Calculated properties

* interfacial diffusion of Mn at the Cu(111)/Mo(110) coincidence interface, matched at 10:8 surface cells, rotated by 5.3°, Mo strained by 0.3% and -1.7%: RPBE (remark: the same calculation in r2SCAN missed its lab check; an idealized interface) excess energy of Mn on a substitutional site over the most favorable Mn configuration there 0.00 eV, substitutional manganese–copper vacancy pair energy relative to the most stable manganese state there 0.92 eV